Calculated properties

nitrogen interstitial near the heterointerface of an amorphous HfO2 film on amorphous InGaZn4O7, 0.6 Å into the amorphous HfO2 from interface 2, bonded to 3 O at charge +5, bonded to 1 Hf + 1 In + 1 O + 1 Zn at charge -1 by HSE06 (remark: one site in one model; includes a wider rearrangement of the stack; not converged with the cell's size; its depth differs with its charge; this method missed its lab check; includes rebonding) => E − EV of amorphous InGaZn4O7 for the vertical +5 → +4 transition 2.57 eV, relaxation energy after the vertical transition from charge +5 to +4 1.35 eV, mass-weighted displacement ΔQ between charge states +5 and +4 4.5 amu^½ Å